Computed values

| compound | case | theory | remark | minimum bond length d(Sn–S) for Sn in 5-fold coordination [angstrom] | longest Sn–S bond length (5-fold coordinated Sn) [angstrom] |
|---|---|---|---|---|---|
| single-layer SnS with the SnS structure | -2% equibiaxial strain, relaxation seeded with a polar structure | r2SCAN+rVV10 | not checked against measurements | 2.57 | 3.20 |